formula & space group & theory & remark & E_form [eV per atom] \\
\hline
hexagonal Pt6Si2Ge & P-6, no. 174 & LDA & doubtful: it includes the strain energy of another functional's geometry & -0.55 \\